DFT results

sapphire (Al<sub>2</sub>O<sub>3</sub>), C<sub>Al</sub>-Ge<sub>Al</sub> associate, ground-state configuration in each charge state by r2SCAN (remark: the supercell may bias an open shell's anisotropy; not checked against measurements) -> lowest principal value of the elastic dipole (positive if it expands the crystal) (charge +1, Fermi level at the valence band top) -6.8 eV, middle principal value of the elastic dipole (positive if it expands the crystal) (charge +1, Fermi level at the valence band top) -6.8 eV, highest principal value of the elastic dipole (positive if it expands the crystal) (charge +1, Fermi level at the valence band top) 14.5 eV